Simulation summary

Au2 Cu3 Ni4 in C2/m by MACE-MPA-0 (machine-learned potential) -> ΔEf 0.06 eV per atom
Ba3MgCd3Au4 in Cm by DFT (PBEsol) -> ΔEf -0.55 eV per atom